NMe3 adsorbed on amorphous SiO2 with 4.1 OH per nm², coverage 0.69 per nm², intact | r²SCAN+rVV10 (remark: one small patch, and a learned potential made the glass; the surface is metastable, as it has a lower form; at best metastable, as a reacted form is lower in r2SCAN+rVV10) | surface deformation energy 0.41 eV | deformation energy of the adsorbate 0.02 eV | adsorbate-slab interaction energy, excluding deformation energies -1.39 eV | non-local van der Waals contribution to the adsorption energy -0.21 eV
acetic acid adsorbed on clean Cu(100), coverage 0.99 per nm², intact | r²SCAN+rVV10 | surface deformation energy 0.04 eV | deformation energy of the adsorbate 0.07 eV | adsorbate-slab interaction energy, excluding deformation energies -0.89 eV | non-local van der Waals contribution to the adsorption energy -0.24 eV
pyrrole adsorbed on bare α-Al2O3(0001), coverage 0.73 per nm², intact | r²SCAN+rVV10 | surface deformation energy 0.53 eV | deformation energy of the adsorbate 0.11 eV | adsorbate-slab interaction energy, excluding deformation energies -2.03 eV | non-local van der Waals contribution to the adsorption energy -0.35 eV
atomic F adsorbed on bare cubic TaN(100), distorted, coverage 0.65 per nm² | r²SCAN+rVV10 (remark: distant slab atoms move, so it may depend on the cell's size; the thin slab distorts; the surface is metastable, as it has a lower form) | surface deformation energy 0.33 eV | adsorbate-slab interaction energy, excluding deformation energies -6.26 eV | non-local van der Waals contribution to the adsorption energy -0.06 eV | ZPE change on adsorption 0.06 eV | highest-frequency harmonic mode of the adsorbate 561 cm^-1
SiMe3(NMe2) adsorbed on fluorinated monoclinic HfO2(-111), with 18.3 F per nm², coverage 0.76 per nm², intact | r²SCAN+rVV10 (remark: the surface is metastable, as it has a lower form; a bond of the surface opens) | surface deformation energy 1.78 eV | deformation energy of the adsorbate 0.32 eV | adsorbate-slab interaction energy, excluding deformation energies -3.19 eV | non-local van der Waals contribution to the adsorption energy -0.21 eV
AlEt3 adsorbed on 4H-SiC(0001), with one OH on each top Si atom, coverage 1.02 per nm², intact | r²SCAN+rVV10 (remark: an idealized termination) | surface deformation energy 0.32 eV | deformation energy of the adsorbate 0.57 eV | adsorbate-slab interaction energy, excluding deformation energies -1.81 eV | non-local van der Waals contribution to the adsorption energy -0.56 eV
atomic H adsorbed on bare α-MoO$_3$(010), coverage 0.77 per nm² | r²SCAN+rVV10 | surface deformation energy 1.59 eV | adsorbate-slab interaction energy, excluding deformation energies -4.59 eV | non-local van der Waals contribution to the adsorption energy -0.03 eV | ZPE change on adsorption 0.31 eV | highest-frequency harmonic mode of the adsorbate 3569 cm^-1
SiMe3(NEt2) adsorbed on Si(100)-(2×1), with one OH and one H on each dimer, and every OH on the same side of the row, coverage 0.85 per nm², intact | r²SCAN+rVV10 | surface deformation energy 0.15 eV | deformation energy of the adsorbate 0.07 eV | adsorbate-slab interaction energy, excluding deformation energies -1.05 eV | non-local van der Waals contribution to the adsorption energy -0.44 eV